First-principles data

optB88-vdW//rev-vdW-DF2 gives the loss of one H atom from adsorbed CH₃OH to the Ru(0001) surface, leaving CH₃O* and H* (remark: the same calculation in rev-vdW-DF2 missed its lab check) a barrier height from the adsorbed reactant to the transition state of 0.78 eV and an E_TS relative to the gas-phase reactant of 0.00 eV. optB88-vdW//rev-vdW-DF2 gives NH₃* → NH₂* + H* on Mo(110) already carrying 7.1 × 10¹⁴ CO/cm² (1.12 nm² of surface per periodic cell) (remark: the same calculation in rev-vdW-DF2 missed its lab check on clean surfaces' barriers; the layer rearranges into a higher form than its reference, and a lower one may exist) a barrier height from the adsorbed reactant to the transition state of 1.16 eV, a reverse activation barrier from the separately adsorbed products of 1.54 eV and a difference in gas-referenced transition-state energy between the covered and clean surfaces (covered − clean) of -0.08 eV.